Within HSE, V_Si near the SiO2/4H-SiC(1-100) interface (4H-SiC side of interface 2, 1.1 Å deep, C_3O_1 site) (remark: one site in one model; its rebonding leaves an atom further out short of a bond; this method missed its lab check) is found to have a Fermi contact term of the C-13 hyperfine interaction on the highest-spin-density atom, charge state -3 of 58.1 MHz.
Within HSE, a near-interfacial H_i defect in the Al2O3-on-4H-SiC(0001) structure (0.4 Å into a-Al2O3 from interface 2 (C-face 4H-SiC(000-1)/Al2O3), coordinated by 1 C in charge state +1, by 1 C in charge state -1) (remark: one site in one model; the H stays a proton, with its electrons on the stack's own atoms; this method missed its lab check) is found to have a Fermi contact term of the C-13 hyperfine interaction on the highest-spin-density atom, charge state 0 of 62.5 MHz.
Within HSE, C_O with added H near the a-HfO2/a-In3GaZn2O8 interface (0.5 Å into the a-In3GaZn2O8 from interface 1) (remark: one site in one model; this method missed its lab check) is found to have a Fermi contact term of the C-13 hyperfine interaction on the highest-spin-density atom, charge state +2 of 53.3 MHz.